First-principles data

Compound	Symmetry	Case	Method	Remark	Activation barrier E_a for dissociating gaseous N2 on the surface, calculated with the RPBE functional [eV]	RPBE energy barrier for N2 dissociation from the molecularly adsorbed state [eV]	N2 dissociation TS energy (RPBE) [eV]	Final-state energy E_FS for N2 dissociation (adjacent fragments, RPBE) [eV]
Er2Ni2Ga	Immm, #71	(001)-oriented surface	RPBE	on (001), nearest to Ni	0.69	0.99	0.69	-1.56
Ca2SmIr2	C2/m, #12	(001)-oriented surface	RPBE	on (001), nearest to Ir	0.52	1.36	0.52	-0.57